DFT results

We ran MACE-MPA-0 (machine-learned potential) on NbRu3O8 [R-3] and found that its volume is 10.4 Å³ per atom.
When TaNb2ZrN4 [R3m] is calculated with DFT-PBE, the volume is 11.1 Å³ per atom.